Computed values

r2SCAN+SOC predicts that a cadmium-on-gallium substitution in YSc₂Ga₂N₅ (#166) (1/6 substitution) has a computed maximum bandgap in the neighbourhood of the Fermi energy of 1.529 eV and a computed E_LUMO − E_HOMO of 0.000 eV.
PBEsol predicts that S substituting for Te (site 2 of 6) in a sheet of Bi2InSbTe6 (1 in 12) has an energy of substitution of -0.2 eV.
LDA predicts that a (11-20) slab of InBP₂ (#156) (slab thickness = 7.2 Å) has an ionization energy of 5.1 eV.
PBE gives NbTa3O8 (C2/m) (remark: doubtful: it includes the strain energy of another functional's geometry) an E_f of -2.6 eV per atom.
RPBE predicts that a (010) slab of monoclinic HfO₂ (#14) (slab thickness = 7.7 Å) (remark: doubtful: it includes the strain energy of another functional's geometry) has a surface energy γ of 2.4 J/m².
rev-vdW-DF2 predicts that a titanium-on-tungsten substitution in WMoSe₂Te₂ (#156) (1/4 substitution) has an a of 3.445 Å, a c of 13.46 Å, an average nearest-neighbor distance at the 6-coordinate dopant site of 2.643 Å and a relative change in mean atomic volume of 0.473 %.
MACE-MPA-0 (machine-learned potential) gives a carbon-on-nitrogen substitution in CaN₂ (#139) (1/16 substitution) an energy of substitution of 0.0 eV.
PBEsol gives LaYP₂O₈ (#119) a B_0 of 133 GPa.